First-principles data

Within DFT (PBEsol), a Sc<sub>2</sub>SiSe(11-20) slab (space group R-3m) (3.8 Å film) is found to have a γ<sub>surf</sub> of 1.2 J m⁻².